Computed values

AM05 run on Sr2TiRuO6 [I4/m], (001) plane strained biaxially by +1.6%, remaining dimensions unchanged finished: D(E) averaged from about 0.2 eV below to about 0.2 eV above E_F = 0.329 states/eV per atom, electron spin polarization in an energy window around E_F = -34.47 %, largest local spin magnetic moment μ_spin = 1.303 μB
DFT (PBEsol) run on In4Sn3Pb [I-42m] finished: D(E) averaged from about 0.2 eV below to about 0.2 eV above E_F = 0.523 states/eV per atom
DFT (PBEsol) run on CrAlB3 [Cm], biaxially strained by -1% in the (001) plane (remark: doubtful) finished: D(E) averaged from about 0.2 eV below to about 0.2 eV above E_F = 0.169 states/eV per atom
DFT (PBE) run on Au2CuInSn [P3m1], biaxially strained by -3% in the (11-20) plane finished: D(E) averaged from about 0.2 eV below to about 0.2 eV above E_F = 0.319 states/eV per atom, E(ε) − E(0) = 6.638 meV atom⁻¹, average of the two in-plane principal stresses (tension taken as positive) = -2.158 GPa